First-principles data

GeMn$_{4}$Nb$_{2}$Si (P4/mmm, tetragonal); DFT-PBEsol; ΔH$_{f}$ -0.24 eV per atom